clean copper (111) surface, full inhibitor layer of butylamine (bound by BuNH2 → C4H10N* + ½ H2), 1.48 nm² supercell, coverage of 6.1 molecules/nm² by RPBE//r2SCAN+rVV10 (remark: r2SCAN+rVV10 missed its lab check on layers' densities and losses; the full layer is unfavourable at 200 °C and 100 Pa) => mean reaction energy per molecule 1.19 eV, reaction energy of putting back the most weakly held molecule 1.61 eV
clean molybdenum (110) surface, full inhibitor layer of (dimethylamino)trimethylsilane (bound by SiMe3(NMe2) → SiC5H14N* + ½ H2), 1.54 nm² supercell, coverage of 2.0 molecules/nm² by rev-vdW-DF2//r2SCAN+rVV10 (remark: r2SCAN+rVV10 missed its lab check on layers' densities and losses) => mean reaction energy per molecule -1.25 eV, reaction energy of putting back the most weakly held molecule -1.08 eV
TiN (100), bare, full inhibitor layer of acetylacetone (enol) (bound by Hacac → C5H7O2* + ½ H2), 1.78 nm² supercell, coverage of 3.4 molecules/nm² by r2SCAN+rVV10 (remark: this method missed its lab check on layers' densities and losses; its electronic state is in doubt) => mean reaction energy per molecule -2.29 eV, reaction energy of putting back the most weakly held molecule -2.13 eV
amorphous Al2O3 with 7.2 OH per nm², full inhibitor layer of butyl(dimethylamino)dimethylsilane (bound by SiMe2(nBu)(NMe2) + H* → SiC6H15* + C2H7N), 1.11 nm² cell, 2.7 molecules per nm² by HSE06-D3(BJ)//r2SCAN+rVV10 (remark: r2SCAN+rVV10 missed its lab check on layers' densities and losses; one patch of a glass that a learned potential made; the slab has a lower form) => mean reaction energy per molecule -1.30 eV, reaction energy of putting back the most weakly held molecule -1.27 eV
amorphous HfO2 with 6.7×10¹⁴ OH/cm², full inhibitor layer of 2,2,6,6-tetramethyl-3,5-heptanedione (enol) (bound by Hthd + OH* → C11H19O2* + H2O), 1.19 nm² supercell, coverage of 1.7 molecules/nm² by HSE06-D3(BJ)//r2SCAN+rVV10 (remark: r2SCAN+rVV10 missed its lab check on layers' densities and losses; one patch of a glass that a learned potential made) => mean reaction energy per molecule -0.95 eV, reaction energy of putting back the most weakly held molecule -0.97 eV
amorphous SiO2 with 4.1×10¹⁴ OH/cm², full inhibitor layer of aniline (bound by aniline + OH* → C6H6N* + H2O), 1.45 nm² supercell, coverage of 3.4 molecules/nm² by optB88-vdW//r2SCAN+rVV10 (remark: r2SCAN+rVV10 missed its lab check on layers' densities and losses; one patch of a glass that a learned potential made; the full layer is unfavourable at 200 °C and 100 Pa; the slab has a lower form; this layer may not form) => mean reaction energy per molecule 0.03 eV, reaction energy of putting back the most weakly held molecule 0.12 eV
clean ruthenium (0001) surface, full inhibitor layer of (dimethylamino)dimethyl(3,3,3-trifluoropropyl)silane (bound by SiMe2(C2H4CF3)(NMe2) → SiC7H15NF3* + ½ H2), 1.57 nm² supercell, coverage of 1.9 molecules/nm² by r2SCAN+rVV10 (remark: this method missed its lab check on layers' densities and losses) => mean reaction energy per molecule -1.46 eV, reaction energy of putting back the most weakly held molecule -1.23 eV